| crystal | system | method | remark | result |
|---|---|---|---|---|
| a-Si3N4 with 4.3 NH2/nm² and 4.3 NH/nm² | reaction N-H* + HfCl4 → N-HfCl3* + HCl at a full inhibitor layer of methanesulfonic acid (bound by MeSO3H + NH2* → CH3SO3* + NH3; 3.4 per nm²), A = 1.16 nm² per cell | r²SCAN+rVV10 | one patch of a glass that a learned potential made; the slab has a lower form | Bader charge of the reacting H atom at the transition state 0.41 e; Bader charge of the reacting Hf atom at the transition state 2.57 e; Bader charge of the reacting Cl atom at the transition state -0.55 e |
| the reaction AlBrCl2* → AlBrCl* + Cl* on Al-terminated Al3Ta(110) | - | RPBE//rev-vdW-DF2 | this method puts whole depositions too far uphill | reaction energy with each species adsorbed separately 0.36 eV |
| clean TiO2 anatase (101) | ordered monolayer of the thiol C4H10S (R-SH → RS* + H*, R = butyl, H* on a surface anion), grafting density 5.17 molecules/nm², 2 per simulation cell | r²SCAN+rVV10 on rev-vdW-DF2 geometries | not checked against measurements; protons moved, so the layer isn't quite the equation's product | ΔE_rxn per molecule (vs uncoated surface + gas, negative if favourable) -1.13 eV |
| interstitial O in a stack of amorphous HfO2 and amorphous SiO2 between TiN(001) electrodes with 1.7 more O per nm² | 3.2 Å inside the electrode from interface 1 (with the amorphous HfO2), 8.6×10¹³ per cm² | DFT-PBEsol | one site in one model | QTAIM atomic charge of O -1.11 e |
| H-capped, bilayer-stepped (0001) surface of the 4H polytype of SiC | band of the C-H stretch of CH bonded to three Si (one mode per cell) at the reacting site before the step H* + H* → H2(g) (at an atom of a step's edge and the lower terrace's nearest (C-H and Si-H); with very narrow terraces), in-plane cell area of 2.6 nm² | r²SCAN+rVV10 | - | average interatomic distance in the bonds that stretch 1.101 Å; bond-parallel Cartesian force constant k_∥ between the two bonded atoms 29.2 eV/Å² |
| reaction Pt(CH3)2(cod)(g) + 1/3 Si3H8(g) → PtSi(s) + 5 C2H2(g) + 16/3 H2(g) | cod: 1,5-cyclooctadiene | ωB97M(2) with measured sublimation enthalpies and rev-vdW-DF2's formation energy of the solid | the same calculation in ωB97M-V missed its lab check | ΔH(298 K) of reaction 9.44 eV |
| amorphous In-Ga-Zn-O (In:Ga:Zn = 1:3:6) | Zn atom (bonded to 4 O; 2.98 Å from the defect) at an O vacancy (charge +2; the missing O was bonded to 1 In and 2 Zn; nearest metals In at 2.1 Å, Zn at 2.3 Å, Zn at 3.0 Å, Ga at 3.3 Å and Zn at 3.4 Å) | DFT-r2SCAN | not checked against measurements; a learned potential made the glass; without the cell's charged background, about 0.2 eV higher per unit of positive charge; with the core hole its sign may differ | Zn 1s binding energy shift in the initial-state approximation, relative to the Zn mean in the pristine film 0.41 eV; initial-state chemical shift of the Zn 1s XPS binding energy from the same atom's defect-free value 0.49 eV |
| interstitially dissolved C in the subsurface region of CoAl(110) terminated by Al and Co | energetically most favourable site up to 2.15 Å into the slab, at 1.5 C atoms per square nanometre | r²SCAN+rVV10 on rescaled rev-vdW-DF2 geometries | the same calculation in rev-vdW-DF2 missed its lab check on pure metals; the slab may have a lower magnetic state | C absorption energy relative to CH4(g) − 2 H2(g) (negative if exothermic) 2.66 eV; relative energy (on-surface carbon taken as zero) 0.90 eV |
| Si–H bond-breaking step for Si(OSiH3)3-H + H3PO4 in aqueous solution (Si native oxide cluster model) | 3 additional explicit water molecules, 1 M etchant, associative mechanism | ωB97M-V/SMD//B3LYP-D4 | this method missed its lab check; the change with temperature is unreliable | activation free energy at 80 °C (largest rise from the reactants or any earlier minimum) 126.5 kJ mol⁻¹; per-bond log10 TST rate (rate in s⁻¹) for 1 M etchant at T = 80 °C -5.8; activation free energy at 160 °C (largest rise from the reactants or any earlier minimum) 145.5 kJ mol⁻¹; per-bond log10 TST rate (rate in s⁻¹) for 1 M etchant at T = 160 °C -4.6 |
| CH3CCH(ads) → CH2CCH(ads) + H(ads) on the Mo(321) surface | - | harmonic transition-state theory on RPBE//rev-vdW-DF2 | - | log10(k_1/s⁻¹), forward step, T = 200 °C 8.1; log10(k_1/s⁻¹), forward step, T = 300 °C 8.9; log10(k_1/s⁻¹), forward step, T = 400 °C 9.4; log10 of the reverse rate constant in s⁻¹ at 300 °C, per site at unit coverages 8.2; log10 of the reactive sticking coefficient at 300 °C 0.0 |
| (101) surface of α-cristobalite SiO2 with a single-silanol density of 4.9 nm⁻² | etch step (*CH2)(*O)2SiF + HF(g) → (*CH2)(*O)SiF2 + *OH (HF breaking the Si-O back bond; CH2 in place of one of the site's O neighbours), simulation cell of 1.63 nm² | transition-state theory on HSE06-D3(BJ)//r²SCAN+rVV10 | r2SCAN+rVV10 missed its lab check on barriers | log10(r/s⁻¹) for barrier crossing per vacant site from the gas at 1 Torr and 250 °C -7.6; log10(r/s⁻¹) for barrier crossing per vacant site from the gas at 1 Torr and 600 °C -3.5; log10(k/s⁻¹) for barrier crossing from the adsorbed state at 25 °C -15.8; log10(k/s⁻¹) for barrier crossing from the adsorbed state at 250 °C -3.6; log10(k/s⁻¹) for barrier crossing from the adsorbed state at 600 °C 2.9 |
| an isolated pair of neutral Ge and Rh atoms | lowest electronic state found, relative to the separate atoms | scalar-relativistic Hartree-Fock | not checked against measurements | V(r = 0.3 Å) 9008.7 eV; V(r = 0.35 Å) 6017.9 eV; V(r = 0.4 Å) 4189.6 eV; V(r = 0.45 Å) 3034.9 eV; V(r = 0.5 Å) 2175.9 eV; V(r = 0.6 Å) 1146.2 eV |
| bare monoclinic ZrO2(-111) | ordered monolayer of the carboxylic acid C7H6O2 (R-COOH → RCOO* + H*, R = phenyl, H* on a surface anion), 4.51 molecules per nm², 2 per cell | rev-vdW-DF2 | not checked against measurements | ΔE_rxn per molecule (vs uncoated surface + gas, negative if favourable) -2.23 eV; area-normalized reaction energy with respect to the uncoated substrate and the vapor (negative values favorable) -10.0 eV/nm² |
| breakup of surface-bound SiHCl3 into surface-bound SiCl3 and H fragments on (021)-oriented, Si-terminated C49 TiSi2 (crystal axes chosen so that a < c < b) | - | RPBE//rev-vdW-DF2 | not checked against measurements | reaction energy with each species adsorbed separately -0.47 eV |
| a single Mg adatom on Mg(0001) | - | r²SCAN+rVV10 | - | d_min(adatom–Mg) at the lowest-energy adsorption site 3.00 Å; z_ad − z_top(clean) at the lowest-energy site 2.16 Å; unsigned Hirshfeld spin moment of the adatom in its ground-state adsorption site 0.19 μ_B |
| clean (0001) face of hexagonal-phase La2O3 | reaction La* + NbF5(g) → [1 Nb in La's place, with 2 F adsorbed]* + LaF3(g) at a top La atom (originally bonded to 6 O), surface area of 1.20 nm² per cell | r²SCAN+rVV10 | not checked against measurements | ΔE of the conversion reaction -1.93 eV |